Computed values

| formula | symmetry | method | result |
|---|---|---|---|
| AlAsGa2P2 | P3m1 | GFN1-xTB (tight binding) | G_VRH 34.79 GPa; isotropic Young's modulus in the Voigt–Reuss–Hill (VRH) scheme 88.67 GPa; elastic tensor component C11 119.7 GPa; elastic tensor component C12 44.48 GPa; elastic tensor component C13 34.82 GPa; elastic tensor component C33 122.4 GPa |
| CuAlNBr | I212121 | PET-MAD-S 1.6 (machine-learned potential) | G_VRH 40.23 GPa; isotropic Young's modulus in the Voigt–Reuss–Hill (VRH) scheme 104.7 GPa; Poisson's ratio from the Hill-averaged bulk and shear moduli 0.302; polycrystalline longitudinal elastic wave velocity vl 5.495 km/s; vt (polycrystal) 2.929 km/s; Debye temperature from elastic constants 384.0 K |